a (100)-oriented In3 Ti1 Zr4 surface (space group No. 139) (slab thickness = 4.3 Å) was studied in HSE06, where its E_vac − EF equals 3.80 eV.
The (101) surface of CaY4Pt5 (space group P4/mmm) (13.5 Å film) was studied in SOGGA, where its E_vac − EF equals 3.63 eV.
Within HSEsol, a (101)-oriented Bi2 Si1 Ti4 surface (space group No. 140) (slab thickness = 8.9 Å) is found to have an E_vac − EF of 3.82 eV.
a (101)-oriented Sn2 Ta1 surface (space group No. 140) (slab thickness = 4.3 Å) was studied in PBEsol (remark: doubtful: the cells may differ in a second way, such as a distortion that only some of them made, so their differences needn't come from the stated change), where its E_vac − EF equals 4.39 eV.
a (110)-oriented Au1 Nb1 Rh1 surface (space group No. 107) (slab thickness = 11.9 Å) was studied in HSE06, where its E_vac − EF equals 4.92 eV.
Within PBEsol, a (001)-oriented slab of Pt4 Ti1 (around 14 Å in thickness, indices relative to the ordered structure's axes) is found to have an E_vac − EF of 4.99 eV.
Within r2SCAN, the (110) surface of FeIr2Rh (space group Pmm2) (6.5 Å film) (remark: not the ground state) is found to have an E_vac − EF of 5.21 eV.
a (100)-oriented Al1 Pt5 surface (space group No. 12) (slab thickness = 22.9 Å) was studied in HSE06, where its E_vac − EF equals 5.38 eV.
Within optPBE-vdW, a neutral Se vacancy (site 1 of 5) in a sheet of Zr4SnSe10 (30-atom cell) (remark: doubtful) is found to have an E_vac − EF of 5.27 eV.
Within HSE12s+SOC, a (100) film of ScTe4 (about 13 Å thick, with Se for the outermost Te) is found to have an E_vac − EF of 5.46 eV.
Within HSE06, a (110)-oriented Ga1 Hf2 Zn2 surface (space group No. 65) (slab thickness = 8.0 Å) is found to have an E_vac − EF of 3.75 eV.
a (112̄0)-oriented Bi1 Lu1 O2 surface (space group No. 166) (slab thickness = 5.1 Å) was studied in mTASK, where its E_vac − EF equals 2.37 eV.
a (010)-oriented C2 Mo3 N2 Zr1 surface (space group No. 12) (slab thickness = 7.4 Å) was studied in PBEsol, where its E_vac − EF equals 3.71 eV.
Within r2SCAN+SOC, the (100) surface of BaRh2Zn2 (space group I4/mmm) (4.5 Å film) is found to have an E_vac − EF of 3.41 eV.
Within HISS, a (110)-oriented Ag4 Mg1 Pd5 surface (space group No. 123) (slab thickness = 8.9 Å) is found to have an E_vac − EF of 4.52 eV.
a (010)-oriented Al3 Co1 Cu2 Sc2 Zr1 surface (space group No. 38) (slab thickness = 17.0 Å) was studied in HISS, where its E_vac − EF equals 3.35 eV.
Within HSE06, a (100)-oriented slab of Hf1 Nb1 Pd1 (around 8 Å in thickness, indices relative to the ordered structure's axes) is found to have an E_vac − EF of 3.56 eV.
a (100)-oriented Co2 Pt1 surface (space group No. 12) (slab thickness = 15.4 Å) was studied in BLYP, where its E_vac − EF equals 4.50 eV.
Within r2SCAN, a (100)-oriented Ag2 Ba1 Zn2 surface (space group No. 139) (slab thickness = 9.4 Å) is found to have an E_vac − EF of 3.21 eV.
Within HSE12s, a (001)-oriented Ru2 Si1 surface (space group No. 12) (slab thickness = 5.4 Å) is found to have an E_vac − EF of 4.45 eV.
a (101)-oriented manganese aluminum surface (space group No. 141) (slab thickness = 13.2 Å) was studied in PBEsol, where its E_vac − EF equals 3.99 eV.
Within PBEsol, a (110) film of LaSb (about 15 Å thick, with Gd for the outermost La) is found to have an E_vac − EF of 3.81 eV.
Within r2SCAN+SOC, a (101̄0)-oriented Au6 Ba2 Sr1 surface (space group No. 191) (slab thickness = 14.3 Å) is found to have an E_vac − EF of 3.20 eV.
The (010) surface of Pd3Au2Al (space group Cmmm) (6.2 Å film) was studied in PBEsol, where its E_vac − EF equals 5.14 eV.